{"formula": "HfO2", "sg": "Pca21", "case": "Lu on Hf's site, net spin 2 μB at charge +1 and 1 μB at charge 0", "xc": "r²SCAN", "remark": "the same atoms are lower as another defect; one charge would lose its carrier to a band; such energies were too low in their lab check", "vertical emission energy for radiative capture of an electron by the defect in charge state +1 [eV]": 4.36, "Franck-Condon photoionization energy for hole release from charge +1 [eV]": 0.58}
{"formula": "methylated amorphous SiO2 (a model of SiOCH), with 2.8 Si-CH3 and 1.4 OH per nm²", "case": "reaction O-H* + Hf(MeCp)2Me2 → O-Hf(MeCp)Me2* + MeCpH (Hf(MeCp)2Me2 = dimethylbis(methylcyclopentadienyl)hafnium), 1.45 nm² cell", "xc": "r2SCAN+rVV10", "remark": "one patch of a glass that a learned potential made; the slab may have a lower form", "bond distance of the new Hf-O bond in the final state [Å]": 1.95}
{"formula": "Al", "sg": "Fm-3m", "case": "freestanding 0.4-nm-thick (100)-oriented thin film, thickness 2 ML, temperature 300 K, current direction [001]", "xc": "PBEsol on rescaled r2SCAN geometries", "remark": "not checked against measurements", "width-normalized ballistic conductance [G₀/nm]": 8.94, "conductance per unit cross-section in the ballistic limit [×10¹⁵ S/m²]": 1.72, "ballistic conductance per area normalized to the bulk value": 1.11, "σ/σ_bulk in the constant relaxation time approximation with τ = τ_bulk": 0.977}
{"formula": "bare a-InGaZnO₄ surface", "case": "N atom (bonded to 2 C and In, and to Ga of the surface) of intact adsorbed In(NMe2)3, adsorbed at an areal density of 0.86/nm²", "xc": "HSE06 ΔSCF on r2SCAN+rVV10 geometries", "remark": "not checked against measurements; one small patch, and a learned potential made the glass", "core-level N 1s binding-energy shift (relative to N bonded to 2 C and In in gaseous In(NMe2)3) [eV]": 1.01}
{"formula": "gas-phase ion-pair formation e⁻ + Hf(vinyl)Cl3 → Hf(vinyl)Cl2⁺ + Cl⁻ + e⁻", "xc": "r2SCAN-D4//ωB97X-D3(BJ)", "remark": "not checked against measurements", "thermochemical threshold at 0 K [eV]": 8.61}
{"formula": "amorphous HfSiO₄ network", "case": "reaction Si-O + H2 → Si-H + H-O of one molecule with one Si-O bond, one reaction site chosen for a low transition state: 1.59 Å bond, attacked Si 4-fold coordinated by O, leaving O linked to 1 Si and 1 Hf at 103° from the bond", "xc": "PBE0-D3(BJ) on r2SCAN+rVV10 geometries", "remark": "barely checked against measurements; a learned potential made the glass; probably about 0.2 eV too low, to judge by coupled cluster on molecules; the search is unsure in glasses with a metal; the attacked bond doesn't fully break", "transition-state energy relative to the gas-phase molecule and pristine glass [eV]": 1.54, "activation energy relative to the molecule's lowest-energy state next to the bond [eV]": 1.54}
{"formula": "4H-SiC", "sg": "P6₃mc", "case": "Fᵢ-B_{C}, 4H polytype, charge 0, Cs symmetry, local vibrational mode: the 2nd highest of 2, in a phonon gap", "xc": "r²SCAN", "remark": "its lab check passed, but had no case like this", "harmonic vibrational wavenumber [cm⁻¹]": 681, "harmonic vibrational frequency with the defect's ¹¹B replaced by ¹⁰B [cm⁻¹]": 689, "harmonic wavenumber (¹³C in place of ¹²C at a nearby C) [cm-1]": 673}
{"formula": "reaction Rh(CH2CHCHCH2)(Cp)* → Rh(CH2CHCCH2)(Cp)* + H* on Rh(211) precovered with 11.2 H per nm²", "case": "in-plane cell area 1.78 nm²", "xc": "harmonic transition-state theory on optB88-vdW//rev-vdW-DF2", "remark": "the same calculation in rev-vdW-DF2 missed its lab check on clean surfaces' barriers; may be too fast, as any rise to the separated fragments isn't counted", "log10 of the forward rate coefficient in s⁻¹ at 200 °C": 8.3, "log10 of the forward rate coefficient in s⁻¹ at 300 °C": 9.2, "log10 of the forward rate coefficient in s⁻¹ at 400 °C": 9.8, "log10 of the reactive sticking coefficient at 300 °C, neglecting site blocking by the layer": 0.0}
{"formula": "CH₃C(CH₂)N on Mo(111)", "xc": "rev-vdW-DF2", "minimum adsorbate–surface C–Mo distance [Å]": 2.22, "minimum adsorbate–surface H–Mo distance [Å]": 2.01, "minimum adsorbate–surface N–Mo distance [Å]": 2.12, "longest intra-adsorbate C-H bond length [Å]": 1.17, "longest intra-adsorbate C-C bond length [Å]": 1.51, "C-N bond length of the adsorbed species [Å]": 1.40}
{"formula": "Si(001)-(2×1) with all other surface sites capped by H", "case": "reaction GeH3* → GeH* + H2(g) (elimination from an adsorbed fragment; the group's H leaves with one of its own H atoms) at the two atoms of one dimer (Si-GeH3 and Si-H), A = 2.36 nm² per surface cell", "xc": "transition-state theory on HSE06-D3(BJ)//r2SCAN+rVV10", "remark": "not checked against measurements; a higher saddle may lie on the way; the surface rearranged as it relaxed", "log10(k/s⁻¹) at 400 °C": 0.5, "log10(k/s⁻¹) at 600 °C": 3.4, "log10(k/s⁻¹) at 800 °C": 5.2, "log10(k/s⁻¹) at 1000 °C": 6.5}
{"formula": "amorphous 2:2:1 indium-gallium-zinc oxide", "case": "In atom (neighbours O at 2.10, 2.14, 2.15 and 2.18 Å; H at 1.98 Å; nearest metal Ga at 3.21 Å; 1.98 Å from the defect) at interstitial H (charge -1; as H on metal; nearest metals In at 2.0 Å, Ga at 2.1 Å, In at 2.2 Å, Ga at 2.6 Å and Ga at 3.0 Å)", "xc": "r²SCAN", "remark": "not checked against measurements; a learned potential made the glass; usually not the lowest form at this charge; without the cell's charged background, about 0.2 eV higher per unit of positive charge; with the core hole its sign may differ", "initial-state indium 1s core-electron binding energy minus its mean value in the film without defects [eV]": 0.00, "In 1s binding energy shift without final-state effects, relative to the same atom in the absence of the defect [eV]": -0.29}
{"formula": "amorphous 2:3:1 indium-gallium-zinc oxide", "case": "O atom (of a hydroxyl; neighbours Zn at 2.02 Å (which has 5 O), In at 2.29 Å (5 O), In at 2.34 Å (4 O); H at 0.985 Å; 0.99 Å from the defect) at interstitial H (charge -1; as a hydroxyl; nearest metals Zn at 2.4 Å, In at 2.5 Å, In at 2.5 Å, In at 2.6 Å and In at 2.9 Å)", "xc": "r²SCAN", "remark": "not checked against measurements; a learned potential made the glass; metals trap two of the electrons, and in HSE06 such forms are almost never as stable as charge +1; includes a lasting rearrangement of the glass; without the cell's charged background, about 0.2 eV higher per unit of positive charge; with the core hole its sign may differ", "initial-state oxygen 1s core-electron binding energy minus its mean value in the film without defects [eV]": -0.04, "O 1s binding energy shift without final-state effects, relative to the same atom in the absence of the defect [eV]": 0.41}
{"formula": "distorted cubic TaN(100) without adsorbates", "case": "surface Ta atom (bonded to 5 N, and to F of the adsorbate; 0.5 Å below the adsorbate-free surface's top heavy atom; one of 4 alike) beside reacted SF6 (split into F2S (on Ta) and 4 × F (on Ta)), adsorbed at an areal density of 0.65/nm²", "xc": "RPBE ΔSCF on r2SCAN+rVV10 geometries", "remark": "its lab check passed, but had no case like this; the thin slab distorts; the surface is metastable, as it has a lower form; the slab is probably too thin, so it may be 0.4 eV off; its calibration, in a metal, may not carry over; other products may be lower", "Ta 4f7/2 XPS peak position on a Fermi-referenced binding-energy scale calibrated with one measured line [eV]": 24.15}
{"formula": "gas-phase formation of RhH(CH₂CHCH₂)₂ and AlH₂(CH₂CHCH₂) from Rh(CH₂CHCH₂)₃ and AlH₃ via ligand exchange", "xc": "PW6B95-D3(BJ) on a saddle from the learned potential OrbMol-v2", "remark": "not checked against measurements; DFT didn't confirm this saddle", "electronic energy of the transition state for step 2 of 2 on the singlet pathway relative to the separated reactants [kJ/mol]": -56.8}
{"formula": "wurtzite Al₀.₇₅Sc₀.₂₅N:O with 6.25% anion-site substitution and 2.08% of cation sites vacant for charge compensation", "case": "zero stress, one Al₃₅Sc₁₂N₄₅O₃ special quasirandom structure (SQS)", "xc": "LDA", "ε_11^S (static, ⊥ c)": 9.20, "static dielectric tensor component ε_33 at fixed strain": 12.08}
{"formula": "w-InN", "case": "P_{N}, uncharged", "xc": "PBEsol", "remark": "the host's gap nearly or wholly closes in this functional", "on-site IFC of P (softest axis) [eV/Å²]": 13.8, "on-site force constant of P along the intermediate principal axis [eV/Å²]": 14.0, "largest eigenvalue of the on-site force-constant matrix of P [eV/Å²]": 14.0}